Computed values

According to MS-B86bl, Sb$_{2}$SnTe$_{3}$Se$_{2}$ [P1, No. 1] (remark: doubtful: it includes the strain energy of another functional's geometry) has an energy of mixing from Sb2SnSe5 and Sb2SnTe5 in the P1 structure of 2.019 meV/atom.